Computed values

According to BLYP, Ag1 Mg2 Ni1 in Fm-3m has a density of states within about 0.2 eV of the Fermi level of 0.443 states/eV per atom and a mean Fermi velocity of 7.899 10⁵ m/s.
At the HSE06 level, PdGa2 in I4/mcm shows a density of states within about 0.2 eV of the Fermi level of 0.324 states/eV per atom.
At the GAM level, Ba1 Mg1 Pd2 Zn2 in P-3m1 (+1% biaxial strain in the (11-20) plane) shows a density of states within about 0.2 eV of the Fermi level of 0.473 states/eV per atom, an energy relative to the unstrained cell of 0.850 meV/atom and a mean in-plane stress, positive in tension of 0.704 GPa.
At the WC level, Ni1 Si4 Ti1 in P4/mmm (+0.8% biaxial strain in the (100) plane) shows a density of states within about 0.2 eV of the Fermi level of 0.367 states/eV per atom.
At the LAK level, Ge2 Ta1 V2 Zr1 in P4mm shows a density of states within about 0.2 eV of the Fermi level of 0.376 states/eV per atom.
According to GGA-PBEsol, tungsten(IV) oxide (WO2) in Fm-3m (at 10 GPa) has a density of states within about 0.2 eV of the Fermi level of 1.348 states/eV per atom, a mean Fermi velocity of 2.183 10⁵ m/s, a shear modulus (Hill average) of 32.09 GPa, a Young's modulus (Hill average) of 93.59 GPa, an elastic constant C11 of 378.6 GPa and an elastic constant C12 of 369.0 GPa.
At the r2SCAN-L level, CaCdAg4 in F-43m shows a density of states within about 0.2 eV of the Fermi level of 0.479 states/eV per atom.
According to LDA, Hf1 S3 Te1 Zr1 in P3m1 (+0.5% biaxial strain in the (0001) plane) has a density of states within about 0.2 eV of the Fermi level of 0.262 states/eV per atom, an energy relative to the unstrained cell of 0.479 meV/atom and a mean in-plane stress, positive in tension of 0.699 GPa.
At the LDA level, Au1 Bi1 Pb1 in P3m1 shows a density of states within about 0.2 eV of the Fermi level of 0.501 states/eV per atom and a mean Fermi velocity of 10.23 10⁵ m/s.
At the LDA+SOC level, Sc2HfN3 in P-3m1 shows a density of states within about 0.2 eV of the Fermi level of 0.182 states/eV per atom.
According to HSE06, Rh1 V1 in Pmma (on the lattice of CrRh) has a density of states within about 0.2 eV of the Fermi level of 0.805 states/eV per atom and a mean Fermi velocity of 4.108 10⁵ m/s.
According to LDA, Ca1 Ge1 Rh1 Si2 in I4mm has a density of states within about 0.2 eV of the Fermi level of 0.381 states/eV per atom.